DFT results

Calculations on Ti<sub>3</sub>Sn<sub>2</sub>O<sub>10</sub> [Cmm2] with TASK yield a calculated E<sub>g</sub>,dir^TASK − E<sub>g</sub>,fund^TASK of 0.00 eV.
With TASK, we obtain for Y<sub>2</sub>ScN<sub>3</sub> [P-3m1] a calculated E<sub>g</sub>,dir^TASK − E<sub>g</sub>,fund^TASK of 0.59 eV.
With TASK, we obtain for Hf<sub>3</sub>SnO<sub>8</sub> [P2] a calculated E<sub>g</sub>,dir^TASK − E<sub>g</sub>,fund^TASK of 0.11 eV.
Calculations on Ba<sub>2</sub>SnSe<sub>2</sub>S<sub>2</sub> [Ama2] with TASK yield a calculated E<sub>g</sub>,dir^TASK − E<sub>g</sub>,fund^TASK of 0.20 eV.
With TASK, we obtain for Ho<sub>2</sub>Sn<sub>2</sub>O<sub>7</sub> pyrochlore (remark: 4f levels left out) a calculated E<sub>g</sub>,dir^TASK − E<sub>g</sub>,fund^TASK of 0.00 eV.
With TASK, we obtain for NaLiZn3O4 [Cm] a calculated E<sub>g</sub>,dir^TASK − E<sub>g</sub>,fund^TASK of 0.00 eV.
Calculations on NaGaTe2 [I4/mcm] with TASK yield a calculated E<sub>g</sub>,dir^TASK − E<sub>g</sub>,fund^TASK of 0.18 eV.
With TASK, we obtain for KAsO<sub>3</sub> [P2<sub>1</sub>2<sub>1</sub>2<sub>1</sub>] a calculated E<sub>g</sub>,dir^TASK − E<sub>g</sub>,fund^TASK of 0.05 eV.
Calculations on KBaBO<sub>3</sub> [C2/m] with TASK yield a calculated E<sub>g</sub>,dir^TASK − E<sub>g</sub>,fund^TASK of 0.06 eV.
Calculations on Cd<sub>3</sub>PI<sub>3</sub> [Pm] with TASK yield a calculated E<sub>g</sub>,dir^TASK − E<sub>g</sub>,fund^TASK of 0.00 eV.
Calculations on MgZn<sub>2</sub>Se<sub>3</sub> [Cc] with TASK yield a calculated E<sub>g</sub>,dir^TASK − E<sub>g</sub>,fund^TASK of 0.00 eV.
Calculations on AgMg<sub>2</sub>InSe<sub>4</sub> [Pmn2<sub>1</sub>] with TASK yield a calculated E<sub>g</sub>,dir^TASK − E<sub>g</sub>,fund^TASK of 0.00 eV.
Calculations on LiGaO<sub>2</sub> [Pna2<sub>1</sub>] with TASK yield a calculated E<sub>g</sub>,dir^TASK − E<sub>g</sub>,fund^TASK of 0.00 eV.
Calculations on CdIn<sub>2</sub>SiAs<sub>4</sub> [I-42m] with TASK yield a calculated E<sub>g</sub>,dir^TASK − E<sub>g</sub>,fund^TASK of 0.00 eV.
With TASK, we obtain for KTaB<sub>2</sub>O<sub>6</sub> [Pmn2<sub>1</sub>] a calculated E<sub>g</sub>,dir^TASK − E<sub>g</sub>,fund^TASK of 0.20 eV.
Calculations on stannite copper zinc germanium sulfide with TASK yield a calculated E<sub>g</sub>,dir^TASK − E<sub>g</sub>,fund^TASK of 0.00 eV.
Calculations on Na<sub>2</sub>ZnGeO<sub>4</sub> [Pc] with TASK yield a calculated E<sub>g</sub>,dir^TASK − E<sub>g</sub>,fund^TASK of 0.10 eV.
Calculations on GaS [R3m] with TASK yield a calculated E<sub>g</sub>,dir^TASK − E<sub>g</sub>,fund^TASK of 0.55 eV.
With TASK, we obtain for wurtzite-derived ZnSiN<sub>2</sub> a calculated E<sub>g</sub>,dir^TASK − E<sub>g</sub>,fund^TASK of 0.27 eV.
With TASK, we obtain for BaSrCaP<sub>2</sub> [Cmc2<sub>1</sub>] a calculated E<sub>g</sub>,dir^TASK − E<sub>g</sub>,fund^TASK of 0.00 eV.
Calculations on Ag<sub>2</sub>AlBS<sub>4</sub> [I-4] with TASK yield a calculated E<sub>g</sub>,dir^TASK − E<sub>g</sub>,fund^TASK of 0.17 eV.
Calculations on α-LiAlO2 [R-3m] with TASK yield a calculated E<sub>g</sub>,dir^TASK − E<sub>g</sub>,fund^TASK of 0.12 eV.
With TASK, we obtain for ordered Cd<sub>0.8</sub>Zn<sub>0.2</sub>Se [I-4] a calculated E<sub>g</sub>,dir^TASK − E<sub>g</sub>,fund^TASK of 0.00 eV.